Computed values

* B-type yttrium oxide: r²SCAN+rVV10 (remark: doubtful: it includes the strain energy of another functional's geometry) relative total energy (Ia-3 phase taken as zero) 22.91 meV per atom
* La2O3 [R-3c]: MACE-MPA-0 (machine-learned potential) relative total energy (Ia-3 phase taken as zero) 65.36 meV per atom